Calculated properties

Within r2SCAN, diffusion of Cr along the Σ9 (221)[1-10] symmetric tilt grain boundary of fcc Au (remark: this method missed its lab check) is found to have a segregation energy from its most stable site in bulk Au (negative if bound) of 0.00 eV.